According to HSE06, orthorhombic GaOF (space group Pmmn) has a calculated band gap of 5.08 eV.
At the HSE06 level, trigonal PtAgCsF6 (space group P312) shows a calculated band gap of 4.37 eV.
At the HSE06 level, orthorhombic Zr2BeSrN4 (space group Cmcm) shows a calculated band gap of 1.47 eV.
At the HSE06 level, rhombohedral VKFr2F6 (space group R-3m) shows a calculated band gap of 3.69 eV.
At the HSE06 level, hexagonal Nb3HfS6 (space group P6_322) shows a calculated band gap of 0.00 eV.
At the HSE06 level, trigonal PdAgKF6 (space group P312) shows a calculated band gap of 2.84 eV.
At the HSE06 level, monoclinic RbCuAlP2O8 (space group P2_1/c) shows a calculated band gap of 4.16 eV.
At the HSE06 level, AmMg2H6 (space group P4/mmm) shows a calculated band gap of 0.20 eV.
According to HSE06, rhombohedral Ir2EuBa7O12 (space group R32) has a calculated band gap of 1.15 eV.
At the HSE06 level, Cs2AgNbS4 (space group Fddd) shows a calculated band gap of 2.79 eV.
At the HSE06 level, trigonal Sb2Se2BrCl (space group P3m1) shows a calculated band gap of 1.31 eV.
At the HSE06 level, Ra3RhO6 (space group C2/m) shows a calculated band gap of 1.34 eV.
At the HSE06 level, monoclinic LiSr2BeB3O8 (space group P2_1/c) shows a calculated band gap of 6.58 eV.
At the HSE06 level, orthorhombic ReScLi2N4 (space group I2_12_12_1) shows a calculated band gap of 3.17 eV.
According to r2SCAN+U, monoclinic RhNiSr2O5 (space group Cc) has a calculated band gap of 0.24 eV.
At the r2SCAN level, orthorhombic IrNiLa2 (space group Amm2) shows a calculated band gap of 0.00 eV.
At the r2SCAN level, rhombohedral Rh4Ni (space group R-3m) shows a calculated band gap of 0.00 eV.
According to r2SCAN, tetragonal InPt2SrSi (space group P4/nmm) has a calculated band gap of 0.00 eV.
According to HSE06, Ba3EuBr8 (space group I4/mmm) has a calculated band gap of 3.76 eV.
At the HSE06 level, tetragonal PtFe2Ge (space group P4/mmm) shows a calculated band gap of 0.00 eV.
At the HSE06 level, cubic NiScAs (space group F-43m) shows a calculated band gap of 0.71 eV.
According to r2SCAN, trigonal Cu4NaS4 (space group P-3m1) has a calculated band gap of 0.00 eV.
At the HSE06 level, orthorhombic CuCeRaS3 (space group Cmcm) shows a calculated band gap of 2.33 eV.
According to HSE06, monoclinic Pd3Rb2P2 (space group C2) has a calculated band gap of 0.00 eV.